{"compound": "hexagonal In8Co", "space_group": "#189", "system": "-1.5% biaxial strain in the (0001) plane", "method": "DFT (r2SCAN)", "ε_⊥ (normal to the (0001) plane) [%]": 1.681}
{"compound": "orthorhombic CoK2Te2", "space_group": "#72", "system": "no spin", "method": "BLYP", "calculated band gap [eV]": 0.00}